DFT results

an Al vacancy near the interface of SiO2 on the polar faces of Al0.25Ga0.75N, 3.1 Å into the Al0.25Ga0.75N from interface 1, the metal face, (0001), of Al0.25Ga0.75N against SiO2, at a site bonded to 4 N / DFT-r2SCAN (remark: one site in one model; the defect moves or rebonds away from this site; not converged with the cell's size; the same calculation in HSE06 missed its lab check) / thermodynamic charge transition level ε(+3/0) referenced to the Al0.25Ga0.75N valence band maximum 0.23 eV
V_N–H complex near the Al2O3/Al0.25Ga0.75N(0001) interface, depth 1.5 Å in the Al0.25Ga0.75N, Ga-polar (0001) face against Al2O3, interface 1 / HISS (remark: one site in one model; a metastable level in HSE06; includes a wider rearrangement of the stack; its depth differs with its charge; the same calculation in HSE06 missed its lab check) / thermodynamic charge transition level ε(0/-1) referenced to the Al0.25Ga0.75N valence band maximum 4.45 eV / thermodynamic charge transition level ε(-1/-2) referenced to the Al0.25Ga0.75N valence band maximum 4.20 eV
a Si dangling bond (backed by three N) with P in place of the Si near the interface of Si3N4 on the polar faces of Al0.25Ga0.75N, 5.1 Å into the amorphous Si3N4 from interface 2, the N face, (000-1), of Al0.25Ga0.75N against Si3N4 / HISS (remark: one site in one model; a metastable level in HSE06; the defect moves or rebonds away from this site; a nearby site is lower; a lower state of another sort isn't counted; the same calculation in HSE06 missed its lab check) / thermodynamic charge transition level ε(+2/+1) referenced to the Al0.25Ga0.75N valence band maximum 1.81 eV